DFT results

Compound & Space group & Case & Method & Result \\
\hline
Co6PtNi & P-6m2 & +1.6% uniaxial strain along [0001], other dimensions held & PBEsol & mean density of states in a window of roughly ±0.2 eV centred on EF 0.708 states/eV per atom; spin polarization ratio near the Fermi energy -54.72 %; largest on-site spin moment 1.698 μ_B; σ_uniaxial (tensile > 0) 6.829 GPa \\
BaPbNb2O6 & P4/mmm & - & PBE & mean density of states in a window of roughly ±0.2 eV centred on EF 0.288 states/eV per atom \\